{"compound": "perovskite SrTiO3 with 4 Ba for Sr in 8 formula units", "system": "one quasi-random cell, (111) film at 0% biaxial strain, space group Cc, pseudocubic axes a ≤ b ≤ c", "method": "GGA-PBEsol", "remark": "not checked against measurements; for one orientation of the dopants", "lattice constant a [angstrom]": 3.937, "b-axis lattice constant [angstrom]": 3.942, "length of lattice vector c [angstrom]": 3.942, "cell volume per formula unit [Å^3]": 61.18, "mean bridging-anion bond angle between neighbouring octahedra [degrees]": 173.9}
{"compound": "tetragonal SnO2", "space_group": "P42/mnm, No. 136", "system": "tetragonal rutile crystal structure", "experiment": "a = 4.74, c = 3.188 Å (rutile)", "method": "RPBE", "lattice constant a [angstrom]": 4.876, "length of lattice vector c [angstrom]": 3.251}
{"compound": "GaN with dual cation substitution by Be (12.5%) and Hf (12.5%) in the layered-hexagonal (h-BN-type) phase, layers held planar", "system": "σ = 0, single SQS configuration, Ga36Be6Hf6N48", "method": "GGA-PBEsol", "remark": "not checked against measurements", "a [angstrom]": 3.311, "unit-cell dimension along the c axis [angstrom]": 4.724}
{"compound": "Sr+Zr co-substituted rocksalt AlN (cation-site fractions: 8.33% Sr, 8.33% Zr)", "system": "σ = 0, single SQS configuration, Al40Sr4Zr4N48", "method": "r²SCAN", "remark": "not checked against measurements", "a [angstrom]": 4.260}
{"compound": "AlN:Y (8.33 cat%), layered hexagonal structure with the layers fixed flat", "system": "epitaxial constraint: wurtzite-phase (0001), biaxial strain +2%, single quasirandom configuration, Al44Y4N48", "method": "r2SCAN+rVV10", "remark": "not checked against measurements", "a [angstrom]": 3.230, "unit-cell dimension along the c axis [angstrom]": 4.407}
{"compound": "polar orthorhombic (Pca21) HfO2 with Ga on 9.38% of the cation sites and V on 9.38% of the cation sites", "system": "stress-free, one quasi-random Hf26Ga3V3O64 cell", "method": "r2SCAN+rVV10", "remark": "not checked against measurements", "a [angstrom]": 5.269, "b lattice parameter [angstrom]": 4.968, "unit-cell dimension along the c axis [angstrom]": 5.019}
{"compound": "Zn0.67Mg0.33O:Be (4.17 cat%), layered hexagonal structure with the layers fixed flat", "system": "σ = 0, single SQS configuration, Zn30Mg16Be2O48", "method": "r²SCAN", "remark": "not checked against measurements", "a [angstrom]": 3.411, "unit-cell dimension along the c axis [angstrom]": 4.380}
{"compound": "layered hexagonal (held flat) GaN with Zn on 16.7% of the cation sites and Hf on 16.7% of the cation sites", "system": "clamped to the wurtzite phase's (0001) plane at 0% biaxial strain, one quasi-random Ga32Zn8Hf8N48 cell", "method": "DFT-LDA", "remark": "not checked against measurements", "a [angstrom]": 3.230, "unit-cell dimension along the c axis [angstrom]": 4.953}
{"compound": "AlN with dual cation substitution by Zn (8.33%) and Ti (8.33%) in the layered-hexagonal (h-BN-type) phase, layers held planar", "system": "epitaxial constraint: wurtzite-phase (0001), biaxial strain +2%, single quasirandom configuration, Al40Zn4Ti4N48", "method": "r²SCAN", "remark": "not checked against measurements", "a [angstrom]": 3.204, "unit-cell dimension along the c axis [angstrom]": 4.370}
{"compound": "Sc- and W-codoped o-Hf0.5Zr0.5O2 (Pca2₁), Sc at 12.5% and W at 6.25% of the cation sublattice", "system": "σ = 0, single SQS configuration, Hf13Zr13Sc4W2O64", "method": "HSE", "remark": "not checked against measurements", "a [angstrom]": 5.263, "b lattice parameter [angstrom]": 5.029, "unit-cell dimension along the c axis [angstrom]": 5.062}
{"compound": "perovskite CaTiO3 with 4 K for Ca and 4 Nb for Ti per 8 formula units", "system": "single SQS, zero stress, space group P1, pseudocubic axes with a ≤ b ≤ c", "method": "GGA-PBEsol", "remark": "not checked against measurements", "lattice constant a [angstrom]": 3.885, "b-axis lattice constant [angstrom]": 3.895, "length of lattice vector c [angstrom]": 3.968, "cell volume per formula unit [Å^3]": 60.04}
{"compound": "sphalerite-type Al0.75Sc0.25N with Zn and Si occupying 4.17% and 4.17% of the cation sublattice, respectively", "system": "σ = 0, single SQS configuration, Al32Sc12Si2Zn2N48", "method": "GGA-PBEsol", "remark": "not checked against measurements", "a [angstrom]": 4.492}
{"compound": "ZnO:Be (25 cat%), layered hexagonal structure with the layers fixed flat", "system": "epitaxial constraint: wurtzite-phase (0001), biaxial strain +3%, single quasirandom configuration, Zn36Be12O48", "method": "GGA-PBEsol", "remark": "not checked against measurements", "a [angstrom]": 3.185, "unit-cell dimension along the c axis [angstrom]": 4.731}
{"compound": "perovskite SrZrO3 with 2 interstitial H and 1 Sr vacancy in 8 formula units", "system": "lowest arrangement found, stress-free, space group Pm, pseudocubic axes a ≤ b ≤ c", "method": "r2SCAN+rVV10", "remark": "not checked against measurements", "lattice constant a [angstrom]": 4.068, "b-axis lattice constant [angstrom]": 4.103, "length of lattice vector c [angstrom]": 4.129, "cell volume per formula unit [Å^3]": 68.93, "mean bridging-anion bond angle between neighbouring octahedra [degrees]": 155.0, "maximum angular distortion of the unit cell from 90° [degrees]": 0.3}
{"compound": "AlN with dual cation substitution by Be (12.5%) and Ge (12.5%) in the layered-hexagonal (h-BN-type) phase, layers held planar", "system": "σ = 0, single SQS configuration, Al36Be6Ge6N48", "method": "r²SCAN", "remark": "not checked against measurements", "a [angstrom]": 3.238, "unit-cell dimension along the c axis [angstrom]": 4.255}
{"compound": "SrTiO3–SrZrO3 perovskite superlattice with (110) orientation", "system": "alternating 2 and 2 cation layers, stress-free, SG Pc (No. 7), pseudocubic a ≤ b", "method": "r2SCAN+rVV10", "remark": "not checked against measurements", "lattice constant a [angstrom]": 3.995, "b-axis lattice constant [angstrom]": 3.995, "length of lattice vector c [angstrom]": 4.047, "cell volume per formula unit [Å^3]": 64.57, "mean bridging-anion bond angle between neighbouring octahedra [degrees]": 161.6}
{"compound": "perovskite NaTaO3", "system": "(111) film at +2% biaxial strain, space group P21/c, pseudocubic axes a ≤ b ≤ c", "method": "DFT-LDA", "remark": "not checked against measurements", "lattice constant a [angstrom]": 3.875, "b-axis lattice constant [angstrom]": 3.875, "length of lattice vector c [angstrom]": 3.887, "cell volume per formula unit [Å^3]": 58.32, "mean bridging-anion bond angle between neighbouring octahedra [degrees]": 157.3, "maximum angular distortion of the unit cell from 90° [degrees]": 1.4}
{"compound": "AlN with dual cation substitution by Ca (16.7%) and Hf (16.7%) in the layered-hexagonal (h-BN-type) phase, layers held planar", "system": "epitaxial constraint: wurtzite-phase (0001), biaxial strain 0%, single quasirandom configuration, Al32Ca8Hf8N48", "method": "GGA-PBEsol", "remark": "not checked against measurements", "a [angstrom]": 3.303, "unit-cell dimension along the c axis [angstrom]": 4.612}
{"compound": "AlN with dual cation substitution by In (16.7%) and La (16.7%) in the layered-hexagonal (h-BN-type) phase, layers held planar", "system": "σ = 0, single SQS configuration, Al32In8La8N48", "method": "DFT-LDA", "remark": "not checked against measurements", "a [angstrom]": 3.497, "unit-cell dimension along the c axis [angstrom]": 4.557}
{"compound": "layered hexagonal (held flat) GaN with In on 16.7% of the cation sites", "system": "clamped to the wurtzite phase's (0001) plane at 0% biaxial strain, one quasi-random Ga40In8N48 cell", "method": "r²SCAN", "remark": "not checked against measurements", "a [angstrom]": 3.244, "unit-cell dimension along the c axis [angstrom]": 5.253}
{"compound": "AlN with dual cation substitution by Sr (4.17%) and Si (4.17%) in the layered-hexagonal (h-BN-type) phase, layers held planar", "system": "σ = 0, single SQS configuration, Al44Sr2Si2N48", "method": "r²SCAN", "remark": "not checked against measurements", "a [angstrom]": 3.324, "unit-cell dimension along the c axis [angstrom]": 4.212}
{"compound": "SrO in the rock-salt structure with Ba occupying 2 of the 16 Sr sites in the cell", "system": "one quasi-random cell, stress-free, space group Fmmm, pseudocubic axes a ≤ b ≤ c", "method": "DFT-LDA", "remark": "not checked against measurements", "lattice constant a [angstrom]": 5.119, "b-axis lattice constant [angstrom]": 5.119, "length of lattice vector c [angstrom]": 5.119, "cell volume per formula unit [Å^3]": 33.53, "maximum angular distortion of the unit cell from 90° [degrees]": 0.1}
{"compound": "GaN with dual cation substitution by Be (16.7%) and Si (16.7%) in the layered-hexagonal (h-BN-type) phase, layers held planar", "system": "σ = 0, single SQS configuration, Ga32Be8Si8N48", "method": "GGA-PBEsol", "remark": "not checked against measurements", "a [angstrom]": 3.196, "unit-cell dimension along the c axis [angstrom]": 4.667}
{"compound": "zinc blende AlN with Sr on 16.7% of the cation sites and Ge on 16.7% of the cation sites", "system": "stress-free, one quasi-random Al32Sr8Ge8N48 cell", "method": "r2SCAN+rVV10", "remark": "not checked against measurements", "a [angstrom]": 4.562}